{"compound": "ZrHf3N4", "space_group": "Cmmm", "method": "PW91", "calculated energy gap [eV]": 0.00}
{"compound": "MgZnO2", "space_group": "#156", "system": "biaxial ε∥ = -1%, (0001) plane", "experiment": "Mg0.5Zn0.5O (alloy): band gap = 4.5 eV (film, metastable solid solution)", "method": "PBE0@PBE", "calculated energy gap [eV]": 4.08}
{"compound": "Fe4TeSO12", "space_group": "#65", "method": "HSEsol", "calculated energy gap [eV]": 0.00}
{"compound": "FeCo2Pd5", "space_group": "#6", "method": "PW91", "calculated energy gap [eV]": 0.00}